When subsurface interstitial N under the Si-terminated tetragonal WSi2(112) surface (the most weakly bound atom of an adsorbed layer of 9.7 N atoms/nm² (8 per cell), with the others left on the surface, most stable site 2.15 to 4.3 Å deep) is calculated with RPBE on rescaled rev-vdW-DF2 geometries (remark: the same calculation in rev-vdW-DF2 missed its lab check on pure metals; the layer reconstructs the surface, and other reconstructions may be lower; reference state: metastable, as a structure with one of the layer's atoms under the surface lies lower), the energy referenced to nitrogen adsorbed on the surface is 2.67 eV.

When subsurface interstitial N under the Si-terminated TaSi2(10-12) surface (the most weakly bound atom of an adsorbed layer of 9.8 N atoms/nm² (10 per cell), with the others left on the surface, most stable site up to 2.15 Å deep) is calculated with rev-vdW-DF2 (remark: this method missed its lab check on pure metals; the layer reconstructs the surface, and other reconstructions may be lower; metastable, as a structure with a displaced host atom lies lower), the energy referenced to nitrogen adsorbed on the surface is -0.14 eV.